| compound | symmetry | system | functional | remark | result |
|---|---|---|---|---|---|
| clean silicon (111)-2×2 surface with adatoms | - | reaction Si3H8(g) → SiH(SiH3)2* + H* (dissociative adsorption; SiH(SiH3)2 goes to the Si adatom and H to the Si rest atom) at an adatom and the nearest rest atom (bare Si and bare Si), simulation cell of area 1.54 nm² | RPBE//r²SCAN+rVV10 | r2SCAN+rVV10 missed its lab check on barriers | reaction barrier with respect to the adsorbed initial state 0.67 eV; transition state energy ETS referenced to the non-interacting reactants 0.90 eV; activation energy of the backward reaction 2.31 eV; overall energy barrier (largest rise from any state to a subsequent one) 0.90 eV |
| ligand-exchange pathway from ZrH2F2 + SiH4 to ZrH3F + SiH3F in the gas phase | - | - | CCSD(T)//ωB97X-D3(BJ) | not checked against measurements | ΔH of reaction at 298 K 118.9 kJ mol⁻¹ |
| cubic Ni | Fm-3m | under uniaxial tension along [100], all other stress components relaxed | GGA-PBEsol | past the first instability in PBEsol | total magnetic moment of the 1-atom cell at a tensile strain of 30% 0.58 μB; total magnetic moment of the 1-atom cell at a tensile strain of 32.5% 0.58 μB; total magnetic moment of the 1-atom cell at a tensile strain of 35% 0.59 μB; total magnetic moment of the 1-atom cell at a tensile strain of 37.5% 0.59 μB; total magnetic moment of the 1-atom cell at a tensile strain of 40% 0.60 μB; total magnetic moment of the 1-atom cell at a tensile strain of 42.5% 0.60 μB |
| short-circuited Ru(0001)/Hf0.5Zr0.5O2(111)/Ru(0001) capacitor with a polar Pca2_1 film | - | 6 cation planes thick, ordered alloy, hcp Ru strained to fit the film, abrupt single-domain model, polarization counted from cubic fluorite, with Al in place of the metal of the electrode's first plane at its top interface | TASK on r²SCAN+rVV10 geometries | not checked against measurements; such voltages were far off in lab checks, mostly with the wrong sign | built-in potential at zero displacement field (top minus bottom electron barrier) -0.55 V |
| ferroelectric orthorhombic HfO2 | - | N_O defect, charge +3, at a 3-fold site of O, C1 symmetry, local vibrational mode: the highest of 2, mainly a stretch of O-N | r²SCAN | - | fraction of the mode's kinetic energy localized on the defect's N atom 0.62; mode kinetic energy fraction on O at 1.45 Å from the defect's N 0.27; mode kinetic energy fraction on O at 1.46 Å from the defect's N 0.10 |
| HCOOH* → HCOO* + H* on Ru(0001) precovered with 1.3 cod nm⁻² | - | 1.59 nm² cell, cod: 1,5-cyclooctadiene | harmonic transition-state theory on rev-vdW-DF2 | this method missed its lab check on clean surfaces' barriers; any barrier to entering the layer is left out | log10(sr) at 300 °C, with sr the reactive sticking coefficient without blocking by the layer 0.0 |
| tetragonal (P42/nmc) ZrO2:Zn with Zn at a cation-site fraction of 3.12% and compensating V_O at an O-site fraction of 1.56% | - | in-plane lattice fixed to the polar phase's (001) plane at 0% biaxial strain, most stable orientation of this phase, one Zr31ZnO63 special quasirandom structure | GGA-PBEsol | the same calculation in r2SCAN+rVV10 missed its lab check | ΔE relative to the polar Pca2_1 film 18.8 meV per formula unit |
| gaseous ZnBr | - | name: zinc monobromide | binary-encounter-Bethe (BEB) theory on G0W0 levels//ωB97X-D3(BJ) | not checked against measurements | electron-impact total ionization cross section (TICS) at 10 eV 0.161 Å²; electron-impact total ionization cross section (TICS) at 12 eV 0.869 Å²; electron-impact total ionization cross section (TICS) at 15 eV 2.28 Å²; electron-impact total ionization cross section (TICS) at 20 eV 4.10 Å²; electron-impact total ionization cross section (TICS) at 30 eV 6.32 Å²; electron-impact total ionization cross section (TICS) at 50 eV 7.78 Å² |